- one Br atom on free-standing graphene with a Stone-Wales defect, at the transition state for passing through: r2SCAN+rVV10 (remark: bonds of the sheet break open; within the noise) guest harmonic frequency ω (mode 3 in descending order, sheet held stationary) 22 cm-1